DFT results

When Cu3 Ir6 Mg2 Zn1 in #35 is calculated with GGA-PBEsol (remark: doubtful: it relaxed to a cell whose proportions differ from the given one's by over 8%), the bulk modulus K is 182 GPa.
When monoclinic AlGaO3 in C2/m is calculated with GGA-PBEsol, the isotropic aggregate V_S is 4.221 km s⁻¹ and the Θ_D (elastic) is 649.2 K.
We ran rVV10 on Hf1 S6 Sn2 in #148 (under 2 GPa pressure) and found that its average volume per atom is 22.4 Å3/atom.
We ran PBEsol on HSE06 bands+SOC on GaB3N2P2 in Imm2 and found that its one-third of the trace of the electron mobility tensor at 300 K is 31.23 cm2/V·s.